Sm2Si2O7 (Fd-3m)
functional: r²SCAN
formation energy: -3.22 eV per atom

K2LiAlP2 (Ibam), (010) facet
functional: band alignment (HSE06, as a correction to r2SCAN+rVV10)
margin for making hydrogen at pH 7 by HSE06: 4.85 eV
margin for making oxygen at pH 7 by HSE06: -3.26 eV
limiting margin for splitting neutral water by HSE06 at the most stable face: -3.26 eV

HfNi4P2 (P4_2/mnm)
functional: r²SCAN
shear modulus: 87 GPa
Young's modulus: 230 GPa

MgCdZn2S4 (I-42m)
functional: r2SCAN+rVV10
remark: no self-trapped carrier was found
hole self-trapping energy: 0.00 eV